Computed values

When CaYPt4Si4(101) (P4mm, no. 99) (PtSi termination above PtSi and PtSi and, on the other side, CaY termination above PtSi) is calculated with r2SCAN meta-GGA, the γ_avg is 1.37 J m⁻² and the half the trace of the mean surface stress tensor (tensile positive) is 1.3 N/m.

When LiRhF6(10-14) (R-3, no. 148) (F termination above F, from the bulk band edges) is calculated with HSE06 hybrid DFT, the conduction band minimum below the vacuum level is 8.65 eV.

We ran HSE06 hybrid DFT on an Y_Hf-Ta_Hf pair in ferroelectric orthorhombic hafnium oxide and found that its pair binding energy (E_F at midgap, energy cost of separating the pair) is 0.28 eV and its pair binding energy (neutral pair from neutral constituents, energy cost of separating the pair) is 4.35 eV.

We ran r2SCAN meta-GGA on Ba2Ca2Ni3C5(20-1) (C2/m, no. 12) (Ba termination above Ni and, on the other side, NiC termination above Ba) and found that its γ_avg is 1.11 J m⁻² and its half the trace of the mean surface stress tensor (tensile positive) is 1.3 N/m.

When the Bi_Ta defect in Aurivillius-phase strontium bismuth tantalate (Cmc2_1, no. 36) is calculated with r2SCAN with HSE06 band edges, the zero-phonon energy for hole capture at a centre of charge -2 is 2.07 eV, the relaxation energy E_rel (hole capture, initial charge -2) is 0.81 eV, the average phonon energy ⟨ħω⟩ for hole trapping at a defect of charge -2 is 71 meV, the lower bound on the Huang–Rhys factor S for hole capture in charge state -2 is 11.4, the crossing-point barrier for nonradiative multiphonon hole capture by the center in charge state -2 is 0.50 eV and the PL peak position for radiative hole capture by the -2 charge state is 1.27 eV.

We ran r2SCAN meta-GGA on Ho2SbO2(103) (I4/mmm, no. 139) (O termination above Ho2Sb) and found that its surface energy is 0.91 J m⁻².

When a random solid solution of BaZr0.7Si0.3(PO4)2 (C2/m, no. 12) is calculated with r2SCAN meta-GGA, the ΔE_mix is 13.1 meV atom⁻¹, the interaction parameter of mixing Ω_mix is 0.751 eV per shared site, the mass density is 3.87 g/cc and the volume expansion relative to Vegard's rule is 0.2 %.

When TlSbO3 (P6_322, no. 182) is calculated with r2SCAN+rVV10, the energy of exfoliation is 17.2 meV Å⁻², the E_exf per atom is 42 meV atom⁻¹ and the monolayer ionization energy is 5.97 eV.

We ran r2SCAN+rVV10 on CuInGeSe4(001) (I-4, no. 82) (Ge termination above 2 Se and, on the other side, 2 Se termination above CuIn) and found that its γ_avg is 0.62 J m⁻² and its half the trace of the mean surface stress tensor (tensile positive) is 0.8 N/m.

When SrCa(CO3)2(010) (Pmc2_1, no. 26) (O termination above 2 O, from the bulk band edges) is calculated with r2SCAN meta-GGA, the conduction band minimum below the vacuum level is 0.72 eV.

We ran HSE06 hybrid DFT on Ge on Sb's site in Pa3Rh3Sb4 (I-43d) and found that its acceptor ionization energy (0/−) is 0.00 eV and its (0/−) defect level below the bottom of the conduction band is 0.91 eV.

When CuAlSe2 (copper aluminum diselenide) (P-4m2, no. 115) is calculated with r2SCAN+rVV10, the calculated E_g (monolayer) is 2.16 eV.

We ran r2SCAN+rVV10 on Cu2TiF8 (C2/m) and found that its enthalpy of formation is -2.60 eV per atom.

When diffusion of the N_O-V_O complex in MgO (magnesium oxide) (rock-salt, singly negative) is calculated with HSE06 hybrid DFT (remark: this method missed its lab check), the migration energy E_m for 3D transport is 5.25 eV.

We ran PBE0 on an O_N-O_N pair in sinoite (disilicon dinitride oxide) and found that its pair binding energy (O_N^+ + O_N^+ ⇌ (O_N-O_N)^2+, energy cost of separating the pair) is -0.86 eV and its pair binding energy (O_N^- + O_N^- ⇌ (O_N-O_N)^2-, energy cost of separating the pair) is 0.61 eV.

We ran r2SCAN meta-GGA on ScTaN2(10-11) (P6_3/mmc, no. 194) (a half layer of Sc termination above Ta) and found that its isotropic part of the surface stress tensor (positive for tension) is 1.7 N/m.

We ran r2SCAN meta-GGA on Ba2SrRuO6(101) (I4/m, no. 87) (a half layer of Sr termination above O) and found that its local magnetic moment of the topmost Ru atoms is 1.00 μ_B.

We ran r2SCAN with HSE06 band edges on the Zr_In defect in tetragonal indium sulfide (site 16h at 0 0.02 0.67) (remark: further charges may be stable) and found that its (+/0) defect level above the top of the valence band is 1.85 eV and its donor ionization energy (+/0) is 0.02 eV.

We ran r2SCAN meta-GGA on the (10-10) surface of Mg2SiO4 (P-3m1) (ending in half a plane of Mg over 2 O, from the bulk band edges) and found that its ionisation energy is 3.61 eV.

We ran HSE06 hybrid DFT on a V_In-Zn_Ga pair in InGaZnO4 (IGZO) (P2/m, no. 10) (an ordered alloy) (remark: Zn_Ga–v_In(+1) can rearrange into a lower defect; the host may rearrange around Zn_Ga–v_In(+1); a lower state of Zn_Ga–v_In(+1) may be missing; Zn_Ga–v_In can rearrange into a lower defect) and found that its defect magnetic moment μ in the q = +1 state is 3 μ_B.

When AuRhS2(11-20) (R-3m, no. 166) (AuRhS2 termination above AuRhS2) is calculated with r2SCAN meta-GGA, the filled surface-state position with respect to the VB maximum is 0.25 eV, the offset of the empty surface band minimum below the bulk CBM is 0.30 eV and the isotropic part of the surface stress tensor (positive for tension) is 0.5 N/m.

When a neutral Al vacancy in Mn2Co3Al (Cmmm) (Al-rich) is calculated with r2SCAN meta-GGA (remark: ends as Co on Al's site beside a vacancy of Co), the defect formation energy without geometry optimisation is 4.86 eV and the change in total magnetization is 7 μ_B.

We ran r2SCAN meta-GGA on FeGa5(101) (I4/mcm, no. 140) (a half layer of Ga termination above Ga) and found that its isotropic part of the surface stress tensor (positive for tension) is 0.7 N/m.

We ran r2SCAN meta-GGA on the (023) surface of Pd5Ge (C2/m) (ending in PdGe over 8 Pd) and found that its surface energy is 1.42 J m⁻².

We ran r2SCAN meta-GGA on MgBe2N2(10-12) (P-3m1, no. 164) (a half layer of Mg termination above Be) and found that its offset of the empty surface band minimum below the bulk CBM is 3.15 eV and its isotropic part of the surface stress tensor (positive for tension) is 1.1 N/m.

When the H_i defect in Hf2TeS6 (C2/m, no. 12) (in the growth that favours it most) is calculated with r2SCAN+rVV10 with HSE06 band edges, the formation energy at the VBM for charge state +1 is 0.02 eV, the formation energy at the VBM for charge state 0 is 1.67 eV and the formation energy at the VBM for charge state -1 is 2.62 eV.

We ran r2SCAN meta-GGA on the neutral V_Mg defect in Sc2Mg2Cu2AuZn (P-4m2, no. 115) (Mg-rich) (remark: ends as Zn on Mg's site beside a vacancy of Zn) and found that its defect formation energy without geometry optimisation is 2.29 eV and its change in total magnetization is 0.0 μ_B.

We ran r2SCAN meta-GGA on C on Al's site next to F on O's site in α-Al2O3 (R-3c) (remark: C_Al–F_O(-3) has rearranged away from the named sites; C_Al–F_O can rearrange into a lower defect) and found that its metastable (2−/3−) defect level above the top of the valence band is 4.60 eV.

When ordered InSb0.5P0.5(001) (I-42d, no. 122) (a half layer of In termination above SbP, from the bulk band edges) is calculated with r2SCAN+rVV10, the ionisation energy is 4.67 eV.

When Ag2ZnSiO4(010) (Pc, no. 7) (O termination above AgZnO, from the bulk band edges) is calculated with r2SCAN meta-GGA, the conduction band minimum below the vacuum level is 5.04 eV.

We ran r2SCAN with HSE06 band edges on the B_Sn defect in Ta2FePtSn2 (I-42d, no. 122) (in the growth that favours it most) (remark: further charges may be stable) and found that its ΔH_f (E_F = E_VBM + E_g/2) is 3.88 eV.

We ran HSE06 hybrid DFT on a Ti_In-N_O pair in bixbyite indium oxide and found that its defect magnetic moment μ in the q = +3 state is 1 μ_B, its defect magnetic moment μ in the q = +2 state is 0 μ_B and its defect magnetic moment μ in the q = 0 state is 0 μ_B.